Computed values

NiPd8Ga2 (C2/m) | r2SCAN meta-GGA | first-neighbor distance r(Pd–Ga) 2.49 Å | first-neighbor distance r(Ni–Pd) 2.54 Å
monoclinic C$_{16}$H$_{24}$Cl$_4$N$_2$Pd (C2) | r2SCAN + SOC | spin splitting of the valence band 0.00 meV | spin splitting of the conduction band 2 meV
orthorhombic CrBaRbO$_4$ (Pnma) | r2SCAN+U | first-neighbor distance r(Cr–O) 1.69 Å | first-neighbor distance r(Ba–O) 2.72 Å | first-neighbor distance r(Rb–O) 2.84 Å
monoclinic Pb$_4$Po$_3$I$_2$ (C2/m) | r2SCAN+rVV10 | formation energy per atom -0.45 eV atom⁻¹